RPBE//r2SCAN+rVV10 gives the reaction Me* → CH2* + H* (ligand's decomposition on a metal; following CH4 → Me* + H) on uncovered Ru(0001) surface (periodic surface cell, 1.01 nm²) an activation energy barrier (Ea) of 0.48 eV and an Ea,rev of 0.57 eV.

r2SCAN-D4//PBE0-D3(BJ) predicts that the gas-phase reaction TaF4(NMe2) → TaF3(NMe2) + F has a ΔH_diss(298 K) of the bond of 590.1 kJ mol⁻¹.

DFT (r2SCAN) predicts that O at the coincidence interface of Ru(0001) with bcc Ta(110) (one solute atom per 0.76 nm², matched at 6:5 surface cells, rotated by 19.5°, Ta strained by 0.2% and -1.8%) (remark: this method missed its lab check; an idealized interface, with no sites tried inside the Ta; the conductor would break within itself first) has a Rice-Wang ΔW_sep per solute, solute retained on the cleaved Ru surface (< 0 embrittling) of 0.52 eV and a ΔW_sep (solute on the Ru fracture surface) of 0.11 J/m^2.

LAK on r2SCAN geometries gives an O atom (bonded to 1 In, 2 Ga and 1 Zn; to 2 Ga and 1 Zn without the defect; 3.67 Å from the defect) at an O vacancy holding two H (charge 0; as two H on metals; the missing O was bonded to 2 In, 1 Ga and 1 Zn; nearest metals In at 1.6 Å, Ga at 1.8 Å, Zn at 2.7 Å, In at 3.3 Å and Ga at 3.8 Å) in amorphous indium gallium zinc oxide with an atomic ratio of In:Ga:Zn = 1:3:2 (remark: such values missed their lab check; a learned potential made the glass; the structure isn't a minimum in HSE06; includes a lasting rearrangement of the glass) a C_Q (e²qQ/h) of ¹⁷O of 2.75 MHz.

transition-state theory on r2SCAN+rVV10 predicts that one Kr atom in compacted amorphous SiO2 (at the migration bottleneck of one glass model, inside a ring with 8 Si and 8 O members, centred 1.69 Å from the nearest atom before gas insertion, tightest contact 2.60 Å from guest Kr to host O) (remark: not checked against measurements; the glass is a bond-switching model; uncertain by an order of magnitude or more; a real film may be far more permeable) has a log10 permeability coefficient (mol m⁻¹ s⁻¹ Pa⁻¹) for that cell at 25 °C, dilute gas of -62.1, a log10 permeability coefficient (mol m⁻¹ s⁻¹ Pa⁻¹) for that cell at 200 °C, dilute gas of -44.5, a log10 permeability coefficient (mol m⁻¹ s⁻¹ Pa⁻¹) for that cell at 400 °C, dilute gas of -35.6 and a log10 permeability coefficient (mol m⁻¹ s⁻¹ Pa⁻¹) for that cell at 900 °C, dilute gas of -26.6.

r2SCAN+rVV10 predicts that the etch step (*Si)GeH2Cl + HCl(g) → *SiH + GeH2Cl2(g) (HCl breaking the last Ge-Si back bond) on Si(111) surface with each topmost Si atom bonded to one H atom (supercell cross-section 1.15 nm²) (remark: its k-points omit Γ, so the gap may be too wide) has a slab LUMO energy vs. vacuum after reaction, with any gas-phase product removed of -3.62 eV.

HSE06 on r2SCAN geometries predicts that an In atom (bonded to 6 O; to 5 O without the defect; 2.62 Å from the defect) at interstitial H (charge +1; as a hydroxyl; nearest metals Ga at 2.5 Å, Ga at 2.5 Å, In at 2.6 Å, Ga at 2.9 Å and Ga at 3.3 Å) in amorphous In-Ga-Zn oxide (In:Ga:Zn = 1:2:1) (remark: such values missed their lab check, which had only other elements; a learned potential made the glass) has an indium-115 quadrupolar coupling C_Q of -183 MHz.

rev-vdW-DF2 predicts that the solid-to-gas conversion of 1/2 Ga2(NiPr2)2H4 into GaC6H16N (hypothetical molecular crystal, C2/c, primitive cell containing 2 f.u., structure prototype: the Al analog) (remark: this method missed its lab check on differences between like compounds; probably too high, as the crystal has no thermal expansion or disorder; a very soft mode may overstate the entropy and pressure) has a solid-to-vapor entropy change at 1 bar and 298 K of 219 J/(mol K).

r2SCAN with semicore states predicts that an O atom (bonded to 1 In, 1 Ga and 1 Zn at 1.81 to 2.13 Å) in amorphous InGaZnO4 of low density (4.75 g/cm³) (defect-free, quenched sample 1) (remark: such values missed their lab check; a learned potential made the glass) has a C_Q (e²qQ/h) of ¹⁷O of 5.54 MHz.

DFT-PBEsol gives Si-alloyed polar Pca2₁ ZrO2 with Si on 6.25% of cation sites (polar-phase (111) in-plane lattice, ε∥ = -1%, this phase in its lowest-energy epitaxial orientation, single quasirandom Zr30Si2O64 supercell) (remark: not checked against measurements) a min(apc, bpc, cpc) of 5.022 angstrom, an intermediate edge length of the pseudocubic cell of 5.030 angstrom and a longest pseudocubic axis of 5.265 angstrom.

HSE06 + Boltzmann transport with a constant mean free path predicts that molybdenum diphosphide (MoP2) (space group Cmc2_1) (structure optimized with r2SCAN, axes chosen so that b > c > a) (remark: not checked against measurements) has a three-axis average of the transverse orbital MR at a field-mean free path product of 100 T nm of 0.66 %, a three-axis average of the transverse orbital MR at a field-mean free path product of 1000 T nm of 38 %, an orbital contribution to the longitudinal magnetoresistance at Bλ = 100 T nm, averaged over x, y and z of 0.090 % and an orbital contribution to the longitudinal magnetoresistance at Bλ = 1000 T nm, averaged over x, y and z of 4.0 %.

rev-vdW-DF2 predicts that AlH(CH3)2* + TiI4* -> AlH(CH3)2I* + TiI3* on Al-terminated Al3Ti (110) (remark: this method missed its lab check) has an ETS − EIS, with the reactants adsorbed separately as the initial state of 0.11 eV.

transition-state theory on optB88-vdW//r2SCAN+rVV10 predicts that tetrakis(ethylmethylamido)hafnium adsorbed on a full inhibitor layer of aniline (bound by aniline + OH* → C6H6N* + H2O; 4.2 per nm²), less one molecule per cell, on amorphous HfO2 with 6.7 OH per nm² (1.19 nm² cell) (remark: not checked against measurements; crowded by its periodic images; one patch of a glass that a learned potential made; with estimated vibrations) has an Ea(molecular desorption, 250 °C) in the Arrhenius rate law of 1.17 eV, a decadic logarithm of the molecular desorption rate constant in s⁻¹ at 150 °C of 6.4, a decadic logarithm of the molecular desorption rate constant in s⁻¹ at 250 °C of 9.1 and a decadic logarithm of the molecular desorption rate constant in s⁻¹ at 350 °C of 10.9.

PBEsol on r2SCAN geometries gives W in solid solution in titanium disilicide (TiSi2) (space group Fddd) (Δμi ≤ 0 and vacancy E_f ≥ 0 as the only bounds on the rich limits, no limits from other compounds) (remark: not checked against measurements) a Q_int (equilibrium, Ti-rich, from the most stable site) of 4.15 eV and a Q_int (equilibrium, Si-rich, from the most stable site) of 6.16 eV.

transition-state theory on rev-vdW-DF2//r2SCAN+rVV10 gives the reaction Ru(tmm)(CO)3 → C7H5O3Ru* + H* (by C-H scission; Ru(tmm)(CO)3 = tricarbonyl(trimethylenemethane)ruthenium) at a full inhibitor layer of bis(dimethylamino)dimethylsilane (bound by SiMe2(NMe2)2 → SiC6H17N2* + ½ H2; 2.0 per nm²) on bare Mo(110) slab (in-plane cell area 1.54 nm², pressure of the gas 10 Pa) (remark: not checked against measurements; an unconfirmed saddle; the inhibitors move aside, over an unknown barrier; with estimated vibrations) a base-10 logarithm of the reverse rate coefficient in s⁻¹ at 250 °C of 9.8 and a log10 of the reactive uptake coefficient at 250 °C of -1.9.

HSE06 (relaxed in HSE06) predicts that interstitial H in amorphous In-Ga-Zn-O with an In:Ga:Zn atomic ratio of 3:1:2 (simulation cell of 168 atoms, sample ID 2) (remark: a learned potential made the glass; the activation energy is too high, to judge by measurements; the highest saddle's energy is only estimated) has a long-range diffusion barrier relative to the most stable site, q = +1 of 1.50 eV.